Al3Ga2CuEr3 (No. 189) by DFT (r2SCAN) => bulk modulus B_0 91 GPa
AgBiF4 (P4/mmm) by r2SCAN+rVV10 => density ρ 7.28 g/cc, formation energy with respect to competing phases 33 meV atom⁻¹, E_coh per atom 3.69 eV atom⁻¹
AgPN2 (No. 122) by DFT (r2SCAN) => bulk modulus B_0 198 GPa
VP2 (C2/m) by DFT (r2SCAN) => mean atomic volume 14 Å³/atom